Crystal & Space group & System & Theory & Voigt–Reuss–Hill shear modulus [GPa] & Hill Young's modulus E$_H$ [GPa] & Poisson's ratio (Voigt–Reuss–Hill average) & Longitudinal sound speed in the polycrystalline material [km/s] & Polycrystalline transverse sound velocity [km/s] & θ$_D$ from the mean sound velocity [K] \\
\hline
intermetallic LaZr$_2$Pb & Cmcm & on the lattice of LaZr2Sn & MACE-MPA-0 (machine-learned potential) & 21.26 & 57.71 & 0.357 & 3.490 & 1.644 & 181.6 \\